Simulation summary

RPBE//r2SCAN+rVV10 run on Si0.5Ge0.5(100)-(2×1), with one H on each dimer atom, etch step F2(g) → F (on a further Si) + F (on its neighbour Si), with the surface's Si-Si and Ge-Si parted (the first reaction of F2 near the Ge-Si back bond of (*Si)2(*SiH)GeH), at a site where one Si atom starts bonded to Si at 2.36, Si at 2.36, Si at 2.39, Ge at 2.41 Å, 1.22 nm² cell (remark: not checked against measurements; one random arrangement of the alloy) finished: E(product) − E(separated reactants) = -4.55 eV